crystal  system  functional  remark  result
orthorhombic Pca2_1 HfO2 with La and Sc on 3.12% and 3.12% of the cation sites and compensating V_O on 1.56% of the O sites  zero pressure, one Hf30LaScO63 SQS  LDA  not checked against measurements  a lattice parameter 5.191 Å; unit-cell parameter b 4.983 Å; c-axis length 5.020 Å
gas-phase dissociative ionization e⁻ + CoCp(CO)(NH3) → CoCp(NH3)⁺ + CO + 2 e⁻  -  ωB97M-V//ωB97X-D3(BJ)  not checked against measurements; a ground state's spin is unsure  thermochemical threshold at 0 K 6.76 eV